DFT results

3R-moly disulfide, substitutional gallium impurity at the molybdenum site
functional: r2SCAN+rVV10
shortest Ga–S bond length, q = 0: 2.44 angstrom
off-center distance of the Ga dopant, charge state 0: 0.02 angstrom
shortest Ga–S bond length, q = -1: 2.42 angstrom
off-center distance of the Ga dopant, charge state -1: 0.02 angstrom
shortest Ga–S bond length, q = -2: 2.42 angstrom
off-center distance of the Ga dopant, charge state -2: 0.01 angstrom

2H-WS2 in P63/mmc, Ga on W's site
functional: r2SCAN+rVV10
remark: this charge state isn't settled
shortest Ga–S bond length, q = -1: 2.42 angstrom
off-center distance of the Ga dopant, charge state -1: 0.03 angstrom